Calculated properties

When O-substituted wurtzite AlN (anion-site fraction 6.25%) with compensating cation vacancies (cation-site fraction 2.08%) ((0001) film at -1% biaxial strain, Al47N45O3 cell) is calculated with r²SCAN+rVV10, the average bond distance of O to its bonded neighbors is 1.812 Å.

When tetragonal (P42/nmc) Hf0.25Zr0.75O2 with Sr on 3.12% of the cation sites and compensating vacancies on 1.56% of the O sites (stress-free, one quasi-random Zr24Hf7SrO63 cell) is calculated with r²SCAN+rVV10, the average bond distance of O to its bonded neighbors is 2.152 Å.